r²SCAN+rVV10 run on freestanding HfO2 membrane with (-101) faces and 16 cation layers, derived from the monoclinic P21/c polymorph, pristine surface (remark: not checked against measurements; the k-mesh can miss a band edge) finished: ionisation energy (mean of both faces) = 6.89 eV, electron affinity (mean of both faces) = 2.40 eV, calculated band gap (counting any surface states) = 4.49 eV
r²SCAN+rVV10 run on a free-standing (110) film of 2 cation layers cut from tetragonal (P42/nmc) ZrO2, indexed on a 3.6 × 3.6 × 5.2 Å cell, in-plane lattice relaxed, with areas as cut, bare, held to its symmetry (remark: not checked against measurements; the film left that phase as it relaxed, and what it became depends on the search; the k-mesh can miss a band edge) finished: ionisation energy (mean of both faces) = 6.12 eV, electron affinity (mean of both faces) = 4.00 eV, calculated band gap (counting any surface states) = 2.13 eV
one-shot HSE06 on r²SCAN+rVV10 orbitals and geometries run on substrate-free Hf0.5Zr0.5O2 film 6 cation layers thick, cut parallel to the (101) plane of the tetragonal P42/nmc crystal, indices defined for lattice constants 3.6, 3.6, 5.2 Å, hafnium and zirconium occupying alternate planes, nothing adsorbed (remark: this method missed its lab check; the k-mesh can miss a band edge) finished: ionisation energy (from the bulk band edge, mean of both faces) = 8.32 eV